Computed values

transition-state theory on rev-vdW-DF2//r2SCAN+rVV10 (no better than guessing on published processes) gives the initial uptake of tetrakis(dimethylamido)hafnium with no inhibitor on amorphous WO3 surface (4.1 OH nm⁻²) representing the native oxide on W compared with the amorphous HfO2 surface (6.7 OH nm⁻²) (precursor pressure at the surface 10 Pa) (remark: this method missed its lab check on sticking probabilities; first steps on ideal surfaces, not a film's selectivity; one patch of a glass that a learned potential made; this approach missed its lab check on selectivity; uptake on oxidised W may be too high) a log10 of the uptake rate on oxidised W over that on HfO2 (150 °C) of 0.0, a log10 of the uptake rate on oxidised W over that on HfO2 (250 °C) of 0.0 and a log10 of the uptake rate on oxidised W over that on HfO2 (350 °C) of -0.2.